Calculated properties

DFT (r2SCAN) run on soddyite (U2SiO8·2H2O) finished: E(VB) − E(VB−1) = 0.15 eV
DFT (r2SCAN) run on bismuth palladium zirconium oxide Bi2PdZrO6 [C2] finished: E(VB) − E(VB−1) = 0.46 eV
r2SCAN+rVV10 run on thallium praseodymium scandium telluride Tl2PrScTe4 [P2/m] finished: E(VB) − E(VB−1) = 0.93 eV
r2SCAN+rVV10 run on C10H14N3O8P [P-1] finished: E(VB) − E(VB−1) = 0.02 eV
r2SCAN+rVV10 run on C6H9IS3 [P-1] finished: E(VB) − E(VB−1) = 0.00 eV
r2SCAN+rVV10 run on Sr6Te3Se2S [C2/m] finished: E(VB) − E(VB−1) = 0.00 eV
r2SCAN+rVV10 run on ordered InAs0.875P0.125 [F-43m] finished: E(VB) − E(VB−1) = 0.00 eV
r2SCAN+rVV10 run on C6H20N2O9Pt [P-1] finished: E(VB) − E(VB−1) = 0.05 eV
DFT (r2SCAN) run on K2PbO6H6 [R-3] finished: E(VB) − E(VB−1) = 0.00 eV
r2SCAN+rVV10 run on Tl2PbSiTe4 [I-42m] finished: E(VB) − E(VB−1) = 0.07 eV
DFT (r2SCAN) run on NaLa2BiO6 [P21/c] finished: E(VB) − E(VB−1) = 0.00 eV
r2SCAN+rVV10 run on C3H5NS2 [P-1] finished: E(VB) − E(VB−1) = 0.12 eV